At the hybrid DFT (HSE06) level, Cd$_3$PbS$_4$ (space group Pm$\bar{3}$m, no. 221) (remark: doubtful: the cell and its end members may not have kept one structure) shows an energy of mixing ΔE$_{mix}$ (reference states: PbS and CdS, both in space group Fm$\bar{3}$m) of 65.59 meV/atom.